- C diffusion along the Σ11 (113)[1-10] symmetric tilt grain boundary in fcc Ag: DFT (r2SCAN) (remark: this method missed its lab check) C interstitial migration barrier along [11̄0] 0.77 eV, C interstitial migration barrier along [332̄] 0.95 eV
- C diffusion along the coincidence interface of Mo(110) with Si-terminated 3C-SiC(111), 6:5 lattice match, 19.5° rotation, strains of 2.3% and 0.2% in SiC: DFT-PBEsol (remark: the same calculation in r2SCAN missed its lab check; an idealized interface) C interstitial migration barrier along [1̄11] 1.22 eV, C interstitial migration barrier along [11̄2] 1.87 eV
- C diffusion along the coincidence interface of Mo(110) with N-terminated wurtzite AlN(000-1), 6:5 lattice match, 19.5° rotation, strains of 1.4% and -0.6% in AlN: DFT (r2SCAN) (remark: this method missed its lab check; an idealized interface; some host atoms leave their sites in the lowest form) C interstitial migration barrier along [1̄11] 1.88 eV, C interstitial migration barrier along [11̄2] 1.88 eV
- C diffusion along the coincidence interface of Ru(0001) with Si-terminated 3C-SiC(111), 4:3 lattice match, 30° rotation, strains of 1.4% and 1.4% in SiC: RPBE (remark: the same calculation in r2SCAN missed its lab check; an idealized interface) C interstitial migration barrier along [21̄1̄0] 1.24 eV, C interstitial migration barrier along [011̄0] 1.24 eV
- C diffusion along the coincidence interface of Ir(111) with Ti-terminated TiN(111), matched at 16:13 surface cells, rotated by 13.9°, TiN strained by 0.8% and 0.8%: RPBE (remark: the same calculation in r2SCAN missed its lab check; an idealized interface) C interstitial migration barrier along [1̄01] 2.50 eV, C interstitial migration barrier along [12̄1] 2.50 eV